Compound & Case & Functional & Remark & Desorption energy of the etching product [eV] \\
\hline
fluorinated monoclinic ZrO2(-111), with 18.0 F per nm² & reaction Zr(HCOO)* + 3 F* → Zr vacancy + ZrF3(HCOO)(g) at a top Zr atom (originally bonded to 6 F; already out on the surface, 6.4 Å from its lattice site), in a rebuilt form of the surface, 1.33 nm² cell & rev-vdW-DF2//r2SCAN+rVV10 & not checked against measurements; includes a rearrangement of the surface; the surface has many rebuilt forms, and lower ones may exist; the surface is metastable, as it has a lower form & 2.38 \\